Computed values

[DD-PBE0 on HSE06 geometries] hexagonal GaN, (N_i + Fe_Ga) complex, charge +2, spin 2, about C1 symmetry, nucleus: Ga with 4 N at 1.93 to 1.96 Å, 3.18 Å from the atom with the most spin (remark: may be spin-contaminated; the isotropic part lacks core polarization): isotropic ⁶⁹Ga hyperfine coupling a = 8.29 MHz, axial ⁶⁹Ga hyperfine coupling b (A∥ = a + 2b) = 1.30 MHz
[DD-PBE0 on HSE06 geometries] beta-Ga2O3, K_Ga center, charge -1, spin 1/2, on the Ga site with 6 O at a mean 2.00 Å, about C1 symmetry, nucleus: Ga with 6 O at 1.93 to 2.08 Å, 3.26 Å from the atom with the most spin (remark: this charge is never the stable one; the isotropic part lacks core polarization): isotropic ⁶⁹Ga hyperfine coupling a = -11.6 MHz, axial ⁶⁹Ga hyperfine coupling b (A∥ = a + 2b) = 0.39 MHz